Calculated properties

Crystal	Case	Functional	Remark	pre-modification mean ICOHP of intact back bonds to Si for lifted surface Si coordinated by 1 added Cl [eV]	Average ICOHP per intact back bond to Si on the modified surface (raised surface Si coordinated by 1 added Cl) [eV]
Cl-terminated Si(111) (one Cl per top Si atom) with 6.9 Cl per nm² additionally adsorbed	1.15 nm² supercell	r²SCAN+rVV10	a rebuilt layer, which a real surface needn't reach; from a provisional projection	-5.52	-5.06